First-principles data

DFT (r2SCAN) predicts that In3Ga2AsNSb3 (No. 1) has an E_form of -0.2 eV/atom.

DFT (r2SCAN) predicts that a neutral Ni vacancy in Ni3Sb (Pm-3n) (32-atom cell) (remark: doubtful: the average over energy may be far from the value at the Fermi level itself, and can even change the other way) has an electronic density of states near the Fermi level (within about 0.4 eV) of 1.065 states/eV per atom.

hybrid DFT (HSE06) predicts that a (110)-oriented surface of MgScNiCu (No. 216) (4.4 Å film) (remark: doubtful: it includes the strain energy of another functional's geometry) has a surface energy of 1.2 J m⁻².

PET-OMat-S (machine-learned potential) gives a (010)-oriented surface of Co4PdNi (No. 38) (5.1 Å film) a surface energy of 2.1 J m⁻².